DFT results

* Re diffusion along the coincidence interface of Mo(110) with Ti-terminated TiN(111), matched at 14:13 surface cells, rotated by 0.8°, TiN strained by 0.2% and -2.7%: GGA-PBEsol (remark: the same calculation in r2SCAN missed its lab check; an idealized interface) energy barrier for migration along [-111] of the pair formed by Re on a Mo site and a Mo vacancy 1.39 eV, energy barrier for migration along [1-12] of the pair formed by Re on a Mo site and a Mo vacancy 1.39 eV
* Re diffusion along the coincidence interface of Mo(110) with β-Si3N4(0001), matched at 15:2 surface cells, rotated by 19.5°, Si3N4 strained by 3.6% and 1.5%: RPBE (remark: the same calculation in r2SCAN missed its lab check; an idealized interface) energy barrier for migration along [-111] of the pair formed by Re on a Mo site and a Mo vacancy 2.84 eV, energy barrier for migration along [1-12] of the pair formed by Re on a Mo site and a Mo vacancy 2.84 eV, barrier to rhenium migration by an interstitial or interstitialcy mechanism along [-111] 4.54 eV, barrier to rhenium migration by an interstitial or interstitialcy mechanism along [1-12] 4.21 eV